Simulation summary

r2SCAN+rVV10 run on Pd₅ZnBi [P4/mmm] finished: theoretical bandgap = 0.00 eV
revTPSS run on VO [R3̄m], input structure in space group C2/m finished: theoretical bandgap = 0.00 eV
hybrid DFT (HSE06) run on Ta₃Mo₅ [R32] finished: theoretical bandgap = 0.00 eV
PBEsol0 run on Mn₃Al₃SiGe₂ [Fmm2] finished: theoretical bandgap = 2.74 eV
hybrid DFT (HSE06) run on Sc₂NbAs₃ [I4/mmm] finished: theoretical bandgap = 0.00 eV
LDA (VWN) run on AgZn5 [Cmmm], +2.4% biaxial strain in the (001) plane finished: theoretical bandgap = 0.00 eV
r2SCAN+D3(BJ) run on C₅H₅NO [P4₁2₁2], under 2 GPa pressure finished: theoretical bandgap = 3.38 eV
hybrid DFT (HSE06) run on HgSnS [Cmcm], under 2 GPa pressure finished: theoretical bandgap = 0.00 eV
DFT (r2SCAN) run on Ni₃Au₂AgSn₂ [Amm2] finished: theoretical bandgap = 0.00 eV
hybrid DFT (HSE06) run on PbBiAsS₅ [P1̄] finished: theoretical bandgap = 2.40 eV
rVV10 run on C₂H₆Cl₅SeTa [Cmc2₁], under 0.5 GPa pressure finished: theoretical bandgap = 2.06 eV
GW (G0W0@PBE) run on bromellite (BeO) finished: theoretical bandgap = 10.35 eV; vs observed: band gap 10.4 eV
WC run on Ta2Cr3C2N3 [P3m1], -2.25% biaxial strain in the (0001) plane finished: theoretical bandgap = 0.00 eV
DFT (r2SCAN) run on Zr₄NiGaN₂ [P6̄m2] finished: theoretical bandgap = 0.00 eV
hybrid DFT (HSE06) run on Mn₂Ir₂Co₂GaSi [P4̄m2], +1.5% isotropic strain within the (001) plane finished: theoretical bandgap = 0.00 eV
evGW0@r2SCAN run on Sr₂HgAsSb [Cmc2₁], +0.5% isotropic strain within the (001) plane finished: theoretical bandgap = 0.33 eV